First-principles data

With DFT (PBEsol), we obtain for a single titanium adatom on a bare GaN(10-10) surface (remark: the same calculation in r2SCAN+rVV10 missed its lab check on barriers; the adatom is metastable, as it's lower once it enters or rearranges the surface) a hopping diffusion barrier in the second easiest direction of 3.158 eV.